r2SCAN meta-GGA gives a (010) slab of ordered ScPtGa1.5Al0.5 [Cm, monoclinic] (6.3 Å film) a mean distance to the nearest neighbour of 2.587 Å, a distance between the film's outermost nuclei of 4.583 Å and a shortest distance between two atoms of 2.496 Å.

r2SCAN meta-GGA predicts that a (100) slab of CaRhGa3 [I4mm, tetragonal] (6.3 Å film) has a mean distance to the nearest neighbour of 2.585 Å, a distance between the film's outermost nuclei of 4.458 Å and a shortest distance between two atoms of 2.417 Å.

r2SCAN meta-GGA predicts that a (11-20) slab of BaIr2PdGa4 [R-3m, rhombohedral] (4.3 Å film) has a mean distance to the nearest neighbour of 2.582 Å, a distance between the film's outermost nuclei of 2.994 Å and a shortest distance between two atoms of 2.391 Å.

r2SCAN meta-GGA gives the (100) surface of SrRuPF [P4/nmm] (6.0 Å film) a mean distance to the nearest neighbour of 2.330 Å, a distance between the film's outermost nuclei of 4.088 Å and a shortest distance between two atoms of 2.251 Å.

r2SCAN meta-GGA gives the (11-20) surface of Ga3AlN2P2 [R3m] (5.3 Å film) a mean distance to the nearest neighbour of 1.988 Å, a distance between the film's outermost nuclei of 4.335 Å and a shortest distance between two atoms of 1.797 Å.

GGA-PBEsol gives a (100) slab of Co2Al [Cmmm, orthorhombic] (6.0 Å film) a mean distance to the nearest neighbour of 2.382 Å, a distance between the film's outermost nuclei of 4.144 Å and a shortest distance between two atoms of 2.327 Å.

r2SCAN meta-GGA predicts that the (10-11) surface of Ru4Ir [R-3m] (4.6 Å film) has a mean distance to the nearest neighbour of 2.338 Å, a distance between the film's outermost nuclei of 2.984 Å and a shortest distance between two atoms of 2.271 Å.

HSE06 hybrid DFT predicts that a (110) slab of LaInOSe2 [Aem2, orthorhombic] (7.9 Å film) has a mean distance to the nearest neighbour of 2.419 Å, a distance between the film's outermost nuclei of 7.515 Å and a shortest distance between two atoms of 2.168 Å.

HSE06 hybrid DFT predicts that the (110) surface of Fr2TeS2 [Cmc21] (19.2 Å film) has a mean distance to the nearest neighbour of 2.883 Å, a distance between the film's outermost nuclei of 18.88 Å and a shortest distance between two atoms of 2.373 Å.

r2SCAN meta-GGA gives a (110) slab of Sc3Zn4Al2 [C2/m, monoclinic] (7.7 Å film) a mean distance to the nearest neighbour of 2.637 Å, a distance between the film's outermost nuclei of 6.378 Å and a shortest distance between two atoms of 2.480 Å.

r2SCAN meta-GGA predicts that the (10-10) surface of Pd6SnSb2 [P-62m] (6.4 Å film) has a mean distance to the nearest neighbour of 2.665 Å, a distance between the film's outermost nuclei of 4.432 Å and a shortest distance between two atoms of 2.626 Å.

r2SCAN meta-GGA predicts that the (100) surface of Ti2TaNbN4 [I4/mmm] (10.8 Å film) has a mean distance to the nearest neighbour of 2.102 Å, a distance between the film's outermost nuclei of 9.005 Å and a shortest distance between two atoms of 2.025 Å.

r2SCAN meta-GGA predicts that a (11-20) slab of ZrNb3N4 [P-6m2, hexagonal] (7.5 Å film) has a mean distance to the nearest neighbour of 2.112 Å, a distance between the film's outermost nuclei of 6.187 Å and a shortest distance between two atoms of 1.990 Å.

GGA-PBEsol gives a (100) slab of SrAg2GaGe [I4mm, tetragonal] (9.0 Å film) a mean distance to the nearest neighbour of 2.655 Å, a distance between the film's outermost nuclei of 6.748 Å and a shortest distance between two atoms of 2.448 Å.

r2SCAN meta-GGA predicts that a (010) slab of HfIrAl2 [Cmcm, orthorhombic] (19.1 Å film) has a mean distance to the nearest neighbour of 2.551 Å, a distance between the film's outermost nuclei of 17.03 Å and a shortest distance between two atoms of 2.480 Å.

r2SCAN meta-GGA gives a (100) slab of Ca2Sc2Sb2P [I4/mmm, tetragonal] (12.1 Å film) a mean distance to the nearest neighbour of 2.733 Å, a distance between the film's outermost nuclei of 10.37 Å and a shortest distance between two atoms of 2.421 Å.

r2SCAN meta-GGA gives a (010) slab of Mg2LaPt [Cmcm, orthorhombic] (5.2 Å film) a mean distance to the nearest neighbour of 2.765 Å, a distance between the film's outermost nuclei of 4.285 Å and a shortest distance between two atoms of 2.736 Å.

HSE06 hybrid DFT gives a (110) slab of InNbO4 [C2/m, monoclinic] (11.1 Å film) a mean distance to the nearest neighbour of 1.915 Å, a distance between the film's outermost nuclei of 10.05 Å and a shortest distance between two atoms of 1.789 Å.

GGA-PBEsol gives a (010) slab of Ag3MnF7 [Cm, monoclinic] (10.6 Å film) a mean distance to the nearest neighbour of 1.956 Å, a distance between the film's outermost nuclei of 9.880 Å and a shortest distance between two atoms of 1.788 Å.

r2SCAN meta-GGA predicts that a (100) slab of LaNiCuSi2 [P4/nmm, tetragonal] (4.1 Å film) has a mean distance to the nearest neighbour of 2.425 Å, a distance between the film's outermost nuclei of 3.163 Å and a shortest distance between two atoms of 2.250 Å.

GGA-PBEsol gives a (110) film of Ba5Mg4Ga (about 9 Å thick ({110} on the underlying cubic axes), with Ge for the outermost Ga) a mean distance to the nearest neighbour of 3.520 Å, a height between the outermost atoms of 6.134 Å and a distance from a replaced site to the nearest atom of the rest of the film of 3.289 Å.

r2SCAN meta-GGA gives the (11-20) surface of Ag4Cu3Al [R3m] (5.6 Å film) a mean distance to the nearest neighbour of 2.543 Å, a distance between the film's outermost nuclei of 4.374 Å and a shortest distance between two atoms of 2.411 Å.

r2SCAN meta-GGA predicts that the (10-10) surface of HfNi3Ge2 [P63/mmc] (10.5 Å film) has a mean distance to the nearest neighbour of 2.429 Å, a distance between the film's outermost nuclei of 9.294 Å and a shortest distance between two atoms of 2.310 Å.

r2SCAN meta-GGA gives a (10-10) slab of Y3PdIn2Al3 [P-62m, hexagonal] (18.5 Å film) a mean distance to the nearest neighbour of 2.812 Å, a distance between the film's outermost nuclei of 17.17 Å and a shortest distance between two atoms of 2.674 Å.

r2SCAN meta-GGA gives a (010) slab of Pd4Ni2Ge2Si [Amm2, orthorhombic] (21.7 Å film) a mean distance to the nearest neighbour of 2.403 Å, a distance between the film's outermost nuclei of 20.38 Å and a shortest distance between two atoms of 2.283 Å.

HSE06 hybrid DFT predicts that a (100) slab of ordered In0.2Ga0.8Sb [I-4, tetragonal] (4.9 Å film) has a mean distance to the nearest neighbour of 2.799 Å, a distance between the film's outermost nuclei of 4.328 Å and a shortest distance between two atoms of 2.681 Å.

r2SCAN meta-GGA predicts that the (100) surface of MgLaPt [P4/nmm] (4.2 Å film) has a mean distance to the nearest neighbour of 2.750 Å, a distance between the film's outermost nuclei of 2.873 Å and a shortest distance between two atoms of 2.708 Å.

r2SCAN meta-GGA predicts that the (11-20) surface of RuIr3 [R-3m] (4.0 Å film) has a mean distance to the nearest neighbour of 2.531 Å, a distance between the film's outermost nuclei of 2.507 Å and a shortest distance between two atoms of 2.440 Å.

HSE06 hybrid DFT predicts that a (11-20) slab of NaIBr2 [P63/mmc, hexagonal] (9.2 Å film) has a mean distance to the nearest neighbour of 2.768 Å, a distance between the film's outermost nuclei of 7.268 Å and a shortest distance between two atoms of 2.698 Å.

r2SCAN+D3(BJ) gives an ultrathin sheet of TiZrTaSe6 [R3, rhombohedral] (2 layers) a mean distance to the nearest neighbour of 2.588 Å, a height between the outermost atoms of 9.324 Å and a mean spacing of the layers of 6.170 Å.

GGA-PBEsol predicts that the (100) surface of WMnNi2 [I4/mmm] (5.3 Å film) has a mean distance to the nearest neighbour of 2.473 Å, a distance between the film's outermost nuclei of 3.881 Å and a shortest distance between two atoms of 2.420 Å.

GGA-PBEsol predicts that a (110) slab of Sc3CoZn2 [P4/mmm, tetragonal] (4.5 Å film) has a mean distance to the nearest neighbour of 2.586 Å, a distance between the film's outermost nuclei of 2.317 Å and a shortest distance between two atoms of 2.439 Å.